ZnSnMgOx glass (Zn:Sn:Mg = 58:24:18) by r2SCAN+rVV10 (remark: a learned potential made the glass) => density 5.537 g/cm³, Young's modulus 106 GPa, mean coordination of the cations 4.73, mean bond length 2.021 Å, formation energy -1.82 eV/atom